| Formula | Space group | Theory | Cell volume per atom [Å³/atom] |
|---|---|---|---|
| Y₂Sc₃Se₅ | #166 | r²SCAN | 21.8 |